DFT results

low-density a-InGaZnO4 model with ρ = 5.24 g·cm⁻³, O atom (neighbours Zn at 1.82 Å (which has 3 O), Ga at 1.88 Å (4 O), Zn at 1.90 Å (4 O); 2.99 Å from the defect) at an O vacancy (charge 0; the missing O was bonded to 2 Ga and 1 Zn; nearest metals Ga at 1.6 Å, Ga at 1.7 Å, Zn at 2.6 Å, Ga at 3.3 Å and Zn at 3.5 Å), 1 eV broadening, energy scale calibrated to ZnO's measured peak
functional: r2SCAN with a full core hole
remark: not checked against measurements; a learned potential made the glass
peak cross-section of the O K-edge absorption (1st of 3 peaks): 1.00 Mb
peak cross-section of the O K-edge absorption (2nd of 3 peaks): 1.02 Mb
peak cross-section of the O K-edge absorption (3rd of 3 peaks): 0.47 Mb

amorphous indium gallium oxide with an atomic In:Ga ratio of 3:1, O atom (neighbours Ga at 1.90 Å (which has 4 O), In at 2.11 Å (5 O), In at 2.25 Å (6 O), In at 2.33 Å (6 O)), defect-free, quenched sample 3, 1 eV broadening, energy scale calibrated to ZnO's measured peak
functional: r2SCAN with half a core hole
remark: not checked against measurements; a learned potential made the glass
peak cross-section of the O K-edge absorption (1st of 2 peaks): 1.33 Mb
peak cross-section of the O K-edge absorption (2nd of 2 peaks): 1.05 Mb

amorphous indium gallium oxide with an atomic In:Ga ratio of 1:1, O atom (of a hydroxyl; neighbours In at 2.18 Å (which has 6 O), In at 2.19 Å (6 O); H at 0.981 Å; 0.98 Å from the defect) at interstitial H (charge +1; as a hydroxyl; nearest metals In at 2.7 Å, In at 2.7 Å, In at 2.7 Å, Ga at 3.0 Å and In at 3.3 Å), 1 eV broadening, energy scale calibrated to ZnO's measured peak
functional: r2SCAN with a full core hole
remark: not checked against measurements; a learned potential made the glass
peak cross-section of the O K-edge absorption (1st of 3 peaks): 0.78 Mb
peak cross-section of the O K-edge absorption (2nd of 3 peaks): 1.00 Mb
peak cross-section of the O K-edge absorption (3rd of 3 peaks): 1.26 Mb

amorphous InGaZnO_x (In/Ga/Zn molar ratio 5/1/6), O atom (neighbours Zn at 2.01 Å (which has 4 O), Zn at 2.04 Å (4 O), In at 2.09 Å (5 O), In at 2.12 Å (6 O)), defect-free, quenched sample 4, 1 eV broadening, energy scale calibrated to ZnO's measured peak
functional: r2SCAN with half a core hole
remark: not checked against measurements; a learned potential made the glass
peak cross-section of the O K-edge absorption (1st of 4 peaks): 1.01 Mb
peak cross-section of the O K-edge absorption (2nd of 4 peaks): 0.82 Mb
peak cross-section of the O K-edge absorption (3rd of 4 peaks): 0.82 Mb
peak cross-section of the O K-edge absorption (4th of 4 peaks): 0.53 Mb